Task: estimate the r2SCAN result for orthorhombic Ga4 Lu1 Ni1(010) (Cmcm, orthorhombic) (outermost layer a half-occupied layer of Ga, subsurface Ga).
Answer: WF 4.38 eV

Q: What does r2SCAN give for a vacancy of O next to interstitial H in alpha-quartz SiO2 (P3221)?
A: The metastable (1+/0) CTL above the VBM is 4.25 eV and the metastable (0/1-) CTL above the VBM is 4.40 eV.

Task: estimate the r2SCAN with HSE06 band edges result for P on Si's site in anorthite (CaAl2Si2O8) (P-1) (site 2i at 0.48 0.75 0.95).
Answer: unpaired electron count at charge +1 0.00, unpaired electron count at charge 0 1 and unpaired electron count at charge -1 0.00

Task: estimate the HSE06 result for Zn on Li's site in Li2MgBr4 (Cmmm).
Answer: (1+/0) CTL above the VBM 3.94 eV, (1+/0) CTL below the CBM 1.87 eV, (0/1-) CTL above the VBM 4.24 eV and (0/1-) CTL below the CBM 1.57 eV

Task: estimate the r2SCAN result for orthorhombic Al1 Ba1 La1 O4(001) (P212121, orthorhombic) (outermost layer La, subsurface O).
Answer: E_surf 1.09 J/m²

Task: estimate the r2SCAN result for the (103) surface of ThAu2Ge2 (I4/mmm) (ending in Au over Ge).
Answer: E_surf 0.49 J/m²

Q: What does r2SCAN give for the (112) surface of η-Mn3N2 (I4/mmm) (ending in MnN over Mn)?
A: The WF is 3.85 eV.

Q: What does r2SCAN give for the (111) surface of Rh2ZnGe (Fm-3m) (ending in Rh over Ge)?
A: The WF is 4.61 eV.

Q: What does r2SCAN give for monoclinic Au1 S5 Y6(001) (C2/m, monoclinic) (outermost layer a half-occupied layer of AuS2, subsurface 3 Y)?
A: The vertical relaxation of surface sulfur (negative towards the centre of the slab) is -0.18 angstrom and the vertical relaxation of surface gold (negative towards the centre of the slab) is 0.06 angstrom.

Task: estimate the r2SCAN result for orthorhombic Al1 Au2 Sr1(001) (Pnma, orthorhombic) (outermost layer Au, subsurface Al).
Answer: tensile surface stress τ averaged over in-plane directions 0.5 N/m

Task: estimate the r2SCAN+rVV10 with HSE06 band edges result for Cu vacancy in Cu2CdSnTe4 (I-42m).
Answer: (0/1-) CTL above the VBM 0.04 eV and (0/1-) CTL below the CBM 0.67 eV

Task: estimate the r2SCAN result for a random solid solution of Hf2.5Sc2.5Ge4 (Pnma, orthorhombic).
Answer: mixing enthalpy 16.6 meV atom⁻¹, regular-solution coefficient of the mixing energy 0.119 eV per shared site, net spin moment ms 0.00 μ_B/atom, mass density 8.19 g/cm^3 and excess volume over the linear Vegard interpolation between end members -0.3 %

Task: estimate the r2SCAN+rVV10 result for monoclinic C1 I1 Y1(001) (C2/m, monoclinic) (outermost layer I, subsurface Y).
Answer: vertical relaxation of surface iodine (negative towards the centre of the slab) 0.00 angstrom

Q: What does r2SCAN give for niobium dissolved at low concentration in D022 TiAl3 (I4/mmm, tetragonal) (remark: it replaces Ti; with a chemical potential of -1.72 eV for the replaced atom)?
A: The dissolution energy from the elemental solute is -1.91 eV.

Task: estimate the r2SCAN result for monoclinic Bi1 O4 Ru1(301) (C2/c, monoclinic) (outermost layer Bi1 O4 Ru1, subsurface Bi1 O4 Ru1).
Answer: E − E_VBM of occupied surface states 0.13 eV and tensile surface stress τ averaged over in-plane directions -0.9 N/m

Task: estimate the r2SCAN result for orthorhombic As1 La1 S1(101) (Pnma, orthorhombic) (outermost layer S (out of LaS), subsurface La (out of LaS) and 2 As).
Answer: tensile surface stress τ averaged over in-plane directions 0.5 N/m